DFT results

formula & space group & system & method & lowest optical phonon at the zone centre (negative if imaginary) [cm⁻¹] \\
\hline
Ta3ZrW2 & P4/mmm & +3% uniaxial strain along [001] & r2SCAN & 58.35 \\